DFT results

Crystal	Space group	Case	Theory	Remark	top zone-centre optical mode [cm⁻¹]
Sb$_{2}$AsP$_{9}$	P1	-	rVV10	without LO-TO splitting	396
ilmenite-type ZnSiO$_{3}$	-	2.5 GPa	DFT-r2SCAN	without LO-TO splitting	803